First-principles data

[rev-vdW-DF2] the reaction Mo(N(CH3)2)2* → Mo(N(CH3)2)* + N(CH3)2* on Si-terminated hexagonal MoSi2(10-11) (remark: this method missed its lab check; only an estimate, as no saddle converged): activation energy from the adsorbed reactant = 0.43 eV
[rev-vdW-DF2] *SiCl3 → *SiCl2 + *Cl on t-WSi2(112) (tetragonal phase, Si-terminated) (remark: this method missed its lab check): activation energy from the adsorbed reactant = 0.23 eV
[r2SCAN+rVV10//rev-vdW-DF2] reaction Ti(Cp)* → Ti* + (Cp)* on Al-terminated Al3Ti(110) (remark: the same calculation in rev-vdW-DF2 missed its lab check): activation energy from the adsorbed reactant = 2.59 eV
[r2SCAN+rVV10//rev-vdW-DF2] splitting of surface-bound SiCl2OC(CH3)(CHC(CH3)(O)) into surface-bound acac and SiCl2 fragments on the RuSi(110) slab (structure type CsCl) terminated by Ru and Si, acac: acetylacetonate (remark: the same calculation in rev-vdW-DF2 missed its lab check): activation energy from the adsorbed reactant = 1.23 eV
[RPBE//rev-vdW-DF2] reaction NHNH* → 2 NH* on N-terminated ε-TaN(10-11): activation energy from the adsorbed reactant = 0.93 eV, apparent activation barrier, referenced to the gas-phase reactant = -2.66 eV
[RPBE//rev-vdW-DF2] elementary step N2H4* → NH2NH* + H* on F-covered Mo(110) with 7.1 preadsorbed F atoms per nm², surface cell area 1.12 nm² (remark: the layer rearranges into a higher form than its reference, and a lower one may exist): activation energy from the adsorbed reactant = 1.02 eV, activation energy of the reverse reaction from the separately adsorbed products = 1.52 eV, ΔEa,app (covered − clean), with gas-phase reference states = 0.43 eV
[optB88-vdW//rev-vdW-DF2] Al(acac)Cl* → AlCl* + acac* on the Al/Sc-terminated Al3Sc(111) surface, acac: acetylacetonate (remark: the same calculation in rev-vdW-DF2 missed its lab check; DFT didn't follow the whole path): activation energy from the adsorbed reactant = 0.69 eV
[optB88-vdW//rev-vdW-DF2] elementary step AlH(CH3)2Cl* + * → Al(CH3)2Cl* + H* on θ-CuAl2(001) with Al termination (remark: the same calculation in rev-vdW-DF2 missed its lab check; an adsorbate has partly split): activation energy from the adsorbed reactant = 0.46 eV